Calculated properties

At the EAM (force field) level, TiW4 (Fmmm) ((001) in-plane biaxial strain of -1.6%) shows a volume of 15.9 Å³ per atom.
At the PBEsol level, GaAl3N4 (Cm) ((001) in-plane biaxial strain of +1.2%) shows a volume of 10.9 Å³ per atom.